DFT results

According to PET-OMat-S (machine-learned potential), a neutral Se interstitial in Cd5HgS4Se2 in P3m1 (36-atom cell, from the pure elements) has a formation energy of 1.35 eV.

According to PBEsol, a Cd substitutional on Mg in Rh3MgB in C2 (1 in 6) has a substitution energy of 0.90 eV.

At the PBEsol level, a neutral In monovacancy (12-fold site) in In7Ir2Ca in I4/mmm (30-atom cell) shows a density of states within about 0.4 eV of the Fermi level of 0.537 states/eV per atom.

According to r2SCAN, Co16Al15W in Fm-3m has a lattice constant a of 11.38 Å.

At the r2SCAN+SOC level, a neutral Nb vacancy (site 3 of 3) in Nb5Ir7 in Pmm2 (24-atom cell) shows a density of states within about 0.4 eV of the Fermi level of 0.813 states/eV per atom.

At the r2SCAN level, a neutral La monovacancy in AlRh3La2 in R-3m (24-atom cell) shows a density of states within about 0.4 eV of the Fermi level of 0.440 states/eV per atom.

At the r2SCAN level, KMgCsTe2 in C2/m (remark: doubtful) shows a hole mass (harmonic mean over directions) of 1.361 m_e.

According to HISS, a neutral Zr-on-Sn antisite in Zr5AlSn2 in C2/c (32-atom cell) has a density of states within about 0.4 eV of the Fermi level of 0.660 states/eV per atom.